## Ca5Au2Sb (I4/mcm)
r²SCAN results
smallest gold–gold separation d_min: 2.86 Å
Ca–Au nearest-neighbor distance: 3.06 Å
Ca–Sb nearest-neighbor distance: 3.37 Å

## GaPSe4 (C2221)
r2SCAN+rVV10 results
P–Se nearest-neighbor distance: 2.20 Å
Ga–Se nearest-neighbor distance: 2.40 Å

## Sr-Pt-Zn compound SrPt3Zn2 (P6/mmm)
r²SCAN results
Pt–Zn nearest-neighbor distance: 2.57 Å
Sr–Zn nearest-neighbor distance: 3.24 Å

## Pr-Au-Al compound PrAu3Al7 (R-3c)
r²SCAN results
Au–Al nearest-neighbor distance: 2.59 Å
Pr–Au nearest-neighbor distance: 3.27 Å

## Pd3Ga2 (R-3m)
r²SCAN results
Pd–Ga nearest-neighbor distance: 2.53 Å

## Hf-Co-Ga compound Hf2Co3Ga4 (Fmmm)
r²SCAN results
Co–Ga nearest-neighbor distance: 2.43 Å
Hf–Co nearest-neighbor distance: 2.89 Å

## K4P3 (potassium phosphide) (Cmcm)
r2SCAN+rVV10 results
smallest phosphorus–phosphorus separation d_min: 2.18 Å
K–P nearest-neighbor distance: 3.29 Å

## NbVO4 (niobium vanadium oxide) (C2)
r2SCAN+U results
Nb–O nearest-neighbor distance: 1.93 Å
V–O nearest-neighbor distance: 1.97 Å

## Ta-Ir compound Ta7Ir6 (R-3m)
r²SCAN results
smallest iridium–iridium separation d_min: 2.59 Å
Ta–Ir nearest-neighbor distance: 2.62 Å
smallest tantalum–tantalum separation d_min: 2.64 Å

## CsPdCl3 (cesium palladium chloride) (Pm-3m)
r2SCAN+rVV10 results
Pd–Cl nearest-neighbor distance: 2.50 Å
Cs–Cl nearest-neighbor distance: 3.53 Å

## Ca-In-Sn compound Ca3In2Sn (Cmmm)
r²SCAN results
Ca–Sn nearest-neighbor distance: 3.26 Å
Ca–In nearest-neighbor distance: 3.27 Å

## TiTaTe4 (P-3m1)
r2SCAN+rVV10 results
Ti–Te nearest-neighbor distance: 2.76 Å
Ta–Te nearest-neighbor distance: 2.80 Å